Calculated properties

formula & case & method & remark & nitrogen 1s core-level shift (CLS) from the N site with 2 C and one Hf as nearest neighbours in an isolated Hf(NEtMe)4 molecule [eV] \\
\hline
α-quartz SiO2(0001) with 9.7 geminal silanols per nm² & N atom (in C12H33HfN4; bonded to H, 2 C and Hf; donating an H bond to O) of reacted Hf(NEtMe)4 (turned into C12H33HfN4 (with H from the slab, on O)), coverage 0.70 per nm² & HSE06 ΔSCF on r2SCAN+rVV10 geometries & not checked against measurements; other products may be lower & 2.66 \\